Computed values

compound  space group  system  method  remark  result  experimental value
irarsite (IrAsS)  P213  temperature: 300  Boltzmann equation in r2SCAN+rVV10  -  mean phonon thermal conductivity κ_ph at 300 K calculated using r2SCAN with van der Waals corrections 39.2 W m-1 K-1; κ_lat along the lowest-conductivity axis (T = 300 K, BTE, r²SCAN) 39.17 W m-1 K-1; κ_L anisotropy (max/min) at 300 K from the r²SCAN phonon BTE 1.00; average phonon linewidth-to-frequency ratio at 300 K from the Boltzmann transport equation with r2SCAN 0.19 %; coherence fraction κ_C/(κ_P + κ_C) at 300 K from r2SCAN BTE calculations 0.16 %  -
3C-germanium carbide  -  temperature: 300  Boltzmann equation in r2SCAN+rVV10  -  mean phonon thermal conductivity κ_ph at 300 K calculated using r2SCAN with van der Waals corrections 275.3 W m-1 K-1; κ_lat along the lowest-conductivity axis (T = 300 K, BTE, r²SCAN) 275.27 W m-1 K-1; κ_L anisotropy (max/min) at 300 K from the r²SCAN phonon BTE 1.00; average phonon linewidth-to-frequency ratio at 300 K from the Boltzmann transport equation with r2SCAN 0.10 %; coherence fraction κ_C/(κ_P + κ_C) at 300 K from r2SCAN BTE calculations 1.00 %  -
orthorhombic CsAgCuVTe4  Pna2_1  temperature: 300  Boltzmann equation in r2SCAN+rVV10  -  mean phonon thermal conductivity κ_ph at 300 K calculated using r2SCAN with van der Waals corrections 0.39 W m-1 K-1; κ_lat along the lowest-conductivity axis (T = 300 K, BTE, r²SCAN) 0.25 W m-1 K-1; κ_L anisotropy (max/min) at 300 K from the r²SCAN phonon BTE 1.87; average phonon linewidth-to-frequency ratio at 300 K from the Boltzmann transport equation with r2SCAN 2.92 %; coherence fraction κ_C/(κ_P + κ_C) at 300 K from r2SCAN BTE calculations 21.31 %  -
rhombohedral CaCo2GeO6  R-3  temperature: 300  Boltzmann equation in r2SCAN+rVV10  -  mean phonon thermal conductivity κ_ph at 300 K calculated using r2SCAN with van der Waals corrections 25.4 W m-1 K-1; κ_lat along the lowest-conductivity axis (T = 300 K, BTE, r²SCAN) 8.16 W m-1 K-1; κ_L anisotropy (max/min) at 300 K from the r²SCAN phonon BTE 4.17; average phonon linewidth-to-frequency ratio at 300 K from the Boltzmann transport equation with r2SCAN 0.60 %; coherence fraction κ_C/(κ_P + κ_C) at 300 K from r2SCAN BTE calculations 0.85 %  -
gallium antimonide (GaSb)  -  temperature: 300  Boltzmann equation in r2SCAN+rVV10  -  mean phonon thermal conductivity κ_ph at 300 K calculated using r2SCAN with van der Waals corrections 37.9 W m-1 K-1; κ_lat along the lowest-conductivity axis (T = 300 K, BTE, r²SCAN) 37.87 W m-1 K-1; κ_L anisotropy (max/min) at 300 K from the r²SCAN phonon BTE 1.00; average phonon linewidth-to-frequency ratio at 300 K from the Boltzmann transport equation with r2SCAN 0.48 %; coherence fraction κ_C/(κ_P + κ_C) at 300 K from r2SCAN BTE calculations 0.42 %  thermal conductivity 0.33 W/(cm K), or 33 W/(m K) (zincblende)
rhombohedral BeInAsTe  R3m  temperature: 300  Boltzmann equation in r2SCAN+rVV10  -  mean phonon thermal conductivity κ_ph at 300 K calculated using r2SCAN with van der Waals corrections 13.5 W m-1 K-1; κ_lat along the lowest-conductivity axis (T = 300 K, BTE, r²SCAN) 8.51 W m-1 K-1; κ_L anisotropy (max/min) at 300 K from the r²SCAN phonon BTE 1.87; average phonon linewidth-to-frequency ratio at 300 K from the Boltzmann transport equation with r2SCAN 0.87 %; coherence fraction κ_C/(κ_P + κ_C) at 300 K from r2SCAN BTE calculations 1.19 %  -
hexagonal lutetium oxyselenide (Lu2O2Se)  P6_3/mmc  temperature: 300  Boltzmann equation in r2SCAN+rVV10  -  mean phonon thermal conductivity κ_ph at 300 K calculated using r2SCAN with van der Waals corrections 15.4 W m-1 K-1; κ_lat along the lowest-conductivity axis (T = 300 K, BTE, r²SCAN) 11.11 W m-1 K-1; κ_L anisotropy (max/min) at 300 K from the r²SCAN phonon BTE 1.58; average phonon linewidth-to-frequency ratio at 300 K from the Boltzmann transport equation with r2SCAN 0.92 %; coherence fraction κ_C/(κ_P + κ_C) at 300 K from r2SCAN BTE calculations 0.79 %  -
tetragonal ZnGa2GeP4  I-42m  temperature: 300  Boltzmann equation in r2SCAN+rVV10  -  mean phonon thermal conductivity κ_ph at 300 K calculated using r2SCAN with van der Waals corrections 59.4 W m-1 K-1; κ_lat along the lowest-conductivity axis (T = 300 K, BTE, r²SCAN) 59.31 W m-1 K-1; κ_L anisotropy (max/min) at 300 K from the r²SCAN phonon BTE 1.01; average phonon linewidth-to-frequency ratio at 300 K from the Boltzmann transport equation with r2SCAN 0.57 %; coherence fraction κ_C/(κ_P + κ_C) at 300 K from r2SCAN BTE calculations 0.31 %  -
CuCdSnGeSiAs5  P1  temperature: 300  Boltzmann equation in r2SCAN+rVV10  -  mean phonon thermal conductivity κ_ph at 300 K calculated using r2SCAN with van der Waals corrections 7.4 W m-1 K-1; κ_lat along the lowest-conductivity axis (T = 300 K, BTE, r²SCAN) 7.02 W m-1 K-1; κ_L anisotropy (max/min) at 300 K from the r²SCAN phonon BTE 1.08; average phonon linewidth-to-frequency ratio at 300 K from the Boltzmann transport equation with r2SCAN 1.00 %; coherence fraction κ_C/(κ_P + κ_C) at 300 K from r2SCAN BTE calculations 1.02 %  -
cubic ordered Ga0.25Al0.75Sb  P-43m  temperature: 300  Boltzmann equation in r2SCAN+rVV10  -  mean phonon thermal conductivity κ_ph at 300 K calculated using r2SCAN with van der Waals corrections 41.3 W m-1 K-1; κ_lat along the lowest-conductivity axis (T = 300 K, BTE, r²SCAN) 41.28 W m-1 K-1; κ_L anisotropy (max/min) at 300 K from the r²SCAN phonon BTE 1.00; average phonon linewidth-to-frequency ratio at 300 K from the Boltzmann transport equation with r2SCAN 0.33 %; coherence fraction κ_C/(κ_P + κ_C) at 300 K from r2SCAN BTE calculations 0.39 %  -
rhombohedral PtSnO3  R-3  temperature: 300  Boltzmann equation in r2SCAN+rVV10  -  mean phonon thermal conductivity κ_ph at 300 K calculated using r2SCAN with van der Waals corrections 23.2 W m-1 K-1; average phonon linewidth-to-frequency ratio at 300 K from the Boltzmann transport equation with r2SCAN 0.80 %; coherence fraction κ_C/(κ_P + κ_C) at 300 K from r2SCAN BTE calculations 1.00 %  -
rhombohedral PtSnS4  R-3m  temperature: 300  Boltzmann equation in r2SCAN+rVV10  -  mean phonon thermal conductivity κ_ph at 300 K calculated using r2SCAN with van der Waals corrections 39.1 W m-1 K-1; κ_lat along the lowest-conductivity axis (T = 300 K, BTE, r²SCAN) 1.70 W m-1 K-1; κ_L anisotropy (max/min) at 300 K from the r²SCAN phonon BTE 34.08; average phonon linewidth-to-frequency ratio at 300 K from the Boltzmann transport equation with r2SCAN 0.90 %; coherence fraction κ_C/(κ_P + κ_C) at 300 K from r2SCAN BTE calculations 0.00 %  -
Be5Te4Se  R3m  temperature: 300  Boltzmann equation in r2SCAN+rVV10  -  mean phonon thermal conductivity κ_ph at 300 K calculated using r2SCAN with van der Waals corrections 46.8 W m-1 K-1; κ_lat along the lowest-conductivity axis (T = 300 K, BTE, r²SCAN) 35.04 W m-1 K-1; κ_L anisotropy (max/min) at 300 K from the r²SCAN phonon BTE 1.51; average phonon linewidth-to-frequency ratio at 300 K from the Boltzmann transport equation with r2SCAN 0.39 %; coherence fraction κ_C/(κ_P + κ_C) at 300 K from r2SCAN BTE calculations 0.28 %  -
InAlSb2  P-4m2  temperature: 300  Boltzmann equation in r2SCAN+rVV10  -  mean phonon thermal conductivity κ_ph at 300 K calculated using r2SCAN with van der Waals corrections 15.7 W m-1 K-1; κ_lat along the lowest-conductivity axis (T = 300 K, BTE, r²SCAN) 13.17 W m-1 K-1; κ_L anisotropy (max/min) at 300 K from the r²SCAN phonon BTE 1.29; average phonon linewidth-to-frequency ratio at 300 K from the Boltzmann transport equation with r2SCAN 0.57 %; coherence fraction κ_C/(κ_P + κ_C) at 300 K from r2SCAN BTE calculations 0.16 %  -
monoclinic ordered CdIn2SnAs0.5P3.5  Cm  temperature: 300  Boltzmann equation in r2SCAN+rVV10  -  mean phonon thermal conductivity κ_ph at 300 K calculated using r2SCAN with van der Waals corrections 20.6 W m-1 K-1; κ_lat along the lowest-conductivity axis (T = 300 K, BTE, r²SCAN) 19.76 W m-1 K-1; κ_L anisotropy (max/min) at 300 K from the r²SCAN phonon BTE 1.11; average phonon linewidth-to-frequency ratio at 300 K from the Boltzmann transport equation with r2SCAN 0.48 %; coherence fraction κ_C/(κ_P + κ_C) at 300 K from r2SCAN BTE calculations 0.47 %  -
wurtzite aluminum phosphide  -  temperature: 300  Boltzmann equation in r2SCAN+rVV10  -  mean phonon thermal conductivity κ_ph at 300 K calculated using r2SCAN with van der Waals corrections 94.7 W m-1 K-1; κ_lat along the lowest-conductivity axis (T = 300 K, BTE, r²SCAN) 90.03 W m-1 K-1; κ_L anisotropy (max/min) at 300 K from the r²SCAN phonon BTE 1.08; average phonon linewidth-to-frequency ratio at 300 K from the Boltzmann transport equation with r2SCAN 0.30 %; coherence fraction κ_C/(κ_P + κ_C) at 300 K from r2SCAN BTE calculations 0.00 %  AlP (F-43m): thermal conductivity 0.9 W/(cm K) (300 K)
tetragonal MgGa2SiP4  I-42m  temperature: 300  Boltzmann equation in r2SCAN+rVV10  -  mean phonon thermal conductivity κ_ph at 300 K calculated using r2SCAN with van der Waals corrections 30.0 W m-1 K-1; κ_lat along the lowest-conductivity axis (T = 300 K, BTE, r²SCAN) 27.20 W m-1 K-1; κ_L anisotropy (max/min) at 300 K from the r²SCAN phonon BTE 1.15; average phonon linewidth-to-frequency ratio at 300 K from the Boltzmann transport equation with r2SCAN 0.67 %; coherence fraction κ_C/(κ_P + κ_C) at 300 K from r2SCAN BTE calculations 0.46 %  -
ScBr3  P63/mcm  temperature: 300  Boltzmann equation in r2SCAN+rVV10  -  mean phonon thermal conductivity κ_ph at 300 K calculated using r2SCAN with van der Waals corrections 2.9 W m-1 K-1; κ_lat along the lowest-conductivity axis (T = 300 K, BTE, r²SCAN) 0.45 W m-1 K-1; κ_L anisotropy (max/min) at 300 K from the r²SCAN phonon BTE 17.46; average phonon linewidth-to-frequency ratio at 300 K from the Boltzmann transport equation with r2SCAN 4.98 %; coherence fraction κ_C/(κ_P + κ_C) at 300 K from r2SCAN BTE calculations 4.00 %  -
orthorhombic CuPd3O4  Pmna  temperature: 300  Boltzmann equation in r2SCAN+rVV10  without scattering by spins  mean phonon thermal conductivity κ_ph at 300 K calculated using r2SCAN with van der Waals corrections 57.0 W m-1 K-1; κ_lat along the lowest-conductivity axis (T = 300 K, BTE, r²SCAN) 52.38 W m-1 K-1; κ_L anisotropy (max/min) at 300 K from the r²SCAN phonon BTE 1.14  -
stannite CuZn2GaSe4  I-42m  temperature: 300  Boltzmann equation in r2SCAN+rVV10  -  mean phonon thermal conductivity κ_ph at 300 K calculated using r2SCAN with van der Waals corrections 10.0 W m-1 K-1; κ_lat along the lowest-conductivity axis (T = 300 K, BTE, r²SCAN) 9.80 W m-1 K-1; κ_L anisotropy (max/min) at 300 K from the r²SCAN phonon BTE 1.06; average phonon linewidth-to-frequency ratio at 300 K from the Boltzmann transport equation with r2SCAN 1.41 %; coherence fraction κ_C/(κ_P + κ_C) at 300 K from r2SCAN BTE calculations 1.71 %  -
orthorhombic MgZn2S3  Imm2  temperature: 300  Boltzmann equation in r2SCAN+rVV10  -  mean phonon thermal conductivity κ_ph at 300 K calculated using r2SCAN with van der Waals corrections 17.8 W m-1 K-1; κ_lat along the lowest-conductivity axis (T = 300 K, BTE, r²SCAN) 16.33 W m-1 K-1; κ_L anisotropy (max/min) at 300 K from the r²SCAN phonon BTE 1.22; average phonon linewidth-to-frequency ratio at 300 K from the Boltzmann transport equation with r2SCAN 1.37 %; coherence fraction κ_C/(κ_P + κ_C) at 300 K from r2SCAN BTE calculations 0.70 %  -
In2C3Te3  P3m1  temperature: 300  Boltzmann equation in r2SCAN+rVV10  without scattering by electrons  mean phonon thermal conductivity κ_ph at 300 K calculated using r2SCAN with van der Waals corrections 66.5 W m-1 K-1; κ_lat along the lowest-conductivity axis (T = 300 K, BTE, r²SCAN) 0.60 W m-1 K-1; κ_L anisotropy (max/min) at 300 K from the r²SCAN phonon BTE 164.74  -
orthorhombic Rb2MgHgCdTe4  I222  temperature: 300  Boltzmann equation in r2SCAN+rVV10  -  mean phonon thermal conductivity κ_ph at 300 K calculated using r2SCAN with van der Waals corrections 0.35 W m-1 K-1; κ_lat along the lowest-conductivity axis (T = 300 K, BTE, r²SCAN) 0.30 W m-1 K-1; κ_L anisotropy (max/min) at 300 K from the r²SCAN phonon BTE 1.28; average phonon linewidth-to-frequency ratio at 300 K from the Boltzmann transport equation with r2SCAN 5.58 %; coherence fraction κ_C/(κ_P + κ_C) at 300 K from r2SCAN BTE calculations 29.75 %  -
Fe3RuS8  R-3  temperature: 300  Boltzmann equation in r2SCAN+rVV10  -  mean phonon thermal conductivity κ_ph at 300 K calculated using r2SCAN with van der Waals corrections 33.0 W m-1 K-1; κ_lat along the lowest-conductivity axis (T = 300 K, BTE, r²SCAN) 32.84 W m-1 K-1; κ_L anisotropy (max/min) at 300 K from the r²SCAN phonon BTE 1.00; average phonon linewidth-to-frequency ratio at 300 K from the Boltzmann transport equation with r2SCAN 0.20 %; coherence fraction κ_C/(κ_P + κ_C) at 300 K from r2SCAN BTE calculations 1.00 %  -
tetragonal RaGeAs2  I-42d  temperature: 300  Boltzmann equation in r2SCAN+rVV10  -  mean phonon thermal conductivity κ_ph at 300 K calculated using r2SCAN with van der Waals corrections 0.97 W m-1 K-1; κ_lat along the lowest-conductivity axis (T = 300 K, BTE, r²SCAN) 0.69 W m-1 K-1; κ_L anisotropy (max/min) at 300 K from the r²SCAN phonon BTE 1.61; average phonon linewidth-to-frequency ratio at 300 K from the Boltzmann transport equation with r2SCAN 2.95 %; coherence fraction κ_C/(κ_P + κ_C) at 300 K from r2SCAN BTE calculations 8.95 %  -
rhombohedral tungsten dioxide (WO2)  R3m  temperature: 300  Boltzmann equation in r2SCAN+rVV10  -  mean phonon thermal conductivity κ_ph at 300 K calculated using r2SCAN with van der Waals corrections 180.0 W m-1 K-1; κ_lat along the lowest-conductivity axis (T = 300 K, BTE, r²SCAN) 4.27 W m-1 K-1; κ_L anisotropy (max/min) at 300 K from the r²SCAN phonon BTE 62.78; average phonon linewidth-to-frequency ratio at 300 K from the Boltzmann transport equation with r2SCAN 0.33 %; coherence fraction κ_C/(κ_P + κ_C) at 300 K from r2SCAN BTE calculations 0.02 %  -
ZnBeTe2  R3m  temperature: 300  Boltzmann equation in r2SCAN+rVV10  -  mean phonon thermal conductivity κ_ph at 300 K calculated using r2SCAN with van der Waals corrections 22.2 W m-1 K-1; κ_lat along the lowest-conductivity axis (T = 300 K, BTE, r²SCAN) 19.69 W m-1 K-1; κ_L anisotropy (max/min) at 300 K from the r²SCAN phonon BTE 1.19; average phonon linewidth-to-frequency ratio at 300 K from the Boltzmann transport equation with r2SCAN 0.65 %; coherence fraction κ_C/(κ_P + κ_C) at 300 K from r2SCAN BTE calculations 0.28 %  -
orthorhombic CsKSb  Pnma  temperature: 300  Boltzmann equation in r2SCAN+rVV10  -  mean phonon thermal conductivity κ_ph at 300 K calculated using r2SCAN with van der Waals corrections 0.39 W m-1 K-1; κ_lat along the lowest-conductivity axis (T = 300 K, BTE, r²SCAN) 0.28 W m-1 K-1; κ_L anisotropy (max/min) at 300 K from the r²SCAN phonon BTE 1.69; average phonon linewidth-to-frequency ratio at 300 K from the Boltzmann transport equation with r2SCAN 4.64 %; coherence fraction κ_C/(κ_P + κ_C) at 300 K from r2SCAN BTE calculations 25.90 %  -
tetragonal ZnMnS2  P-4m2  temperature: 300  Boltzmann equation in r2SCAN+rVV10  without scattering by spins  mean phonon thermal conductivity κ_ph at 300 K calculated using r2SCAN with van der Waals corrections 20.5 W m-1 K-1; κ_lat along the lowest-conductivity axis (T = 300 K, BTE, r²SCAN) 19.11 W m-1 K-1; κ_L anisotropy (max/min) at 300 K from the r²SCAN phonon BTE 1.11  -
Be5PoTe4  I-4m2  temperature: 300  Boltzmann equation in r2SCAN+rVV10  -  mean phonon thermal conductivity κ_ph at 300 K calculated using r2SCAN with van der Waals corrections 39.8 W m-1 K-1; κ_lat along the lowest-conductivity axis (T = 300 K, BTE, r²SCAN) 22.40 W m-1 K-1; κ_L anisotropy (max/min) at 300 K from the r²SCAN phonon BTE 2.16; average phonon linewidth-to-frequency ratio at 300 K from the Boltzmann transport equation with r2SCAN 0.26 %; coherence fraction κ_C/(κ_P + κ_C) at 300 K from r2SCAN BTE calculations 0.35 %  -
cubic magnesium polonide (MgPo)  F-43m  temperature: 300  Boltzmann equation in r2SCAN+rVV10  -  mean phonon thermal conductivity κ_ph at 300 K calculated using r2SCAN with van der Waals corrections 8.19 W m-1 K-1; κ_lat along the lowest-conductivity axis (T = 300 K, BTE, r²SCAN) 8.19 W m-1 K-1; κ_L anisotropy (max/min) at 300 K from the r²SCAN phonon BTE 1.00; average phonon linewidth-to-frequency ratio at 300 K from the Boltzmann transport equation with r2SCAN 2.10 %; coherence fraction κ_C/(κ_P + κ_C) at 300 K from r2SCAN BTE calculations 1.10 %  -
K3V5O14  P-1  temperature: 300  Boltzmann equation in r2SCAN+rVV10  -  mean phonon thermal conductivity κ_ph at 300 K calculated using r2SCAN with van der Waals corrections 0.61 W m-1 K-1; κ_lat along the lowest-conductivity axis (T = 300 K, BTE, r²SCAN) 0.50 W m-1 K-1; κ_L anisotropy (max/min) at 300 K from the r²SCAN phonon BTE 1.46; average phonon linewidth-to-frequency ratio at 300 K from the Boltzmann transport equation with r2SCAN 5.22 %; coherence fraction κ_C/(κ_P + κ_C) at 300 K from r2SCAN BTE calculations 44.18 %  -